one adsorbed H atom on an Cu(110) substrate / r2SCAN+rVV10 (remark: not checked against measurements) / adatom adsorption energy E_ads (gas-phase atom as zero, negative if bound) -2.588 eV